{"formula": "rutile TiO2 with 1 Dy for Ti and 1 F for O in 16 formula units", "case": "lowest arrangement found, stress-free, space group Cm, the ideal rutile cell's axes a ≤ b", "xc": "PBEsol on r²SCAN+rVV10 geometries", "remark": "not checked against measurements; the rutile cell can't hold a distortion that may lower it", "avg. O Born effective charge (BEC, aa component) [e]": -2.94, "site-averaged b-axis Born effective charge of oxygen [e]": -2.93, "⟨Z*cc⟩ of O [e]": -3.61, "avg. F Born effective charge (BEC, aa component) [e]": -1.61, "site-averaged b-axis Born effective charge of fluorine [e]": -1.64, "⟨Z*cc⟩ of F [e]": -1.82}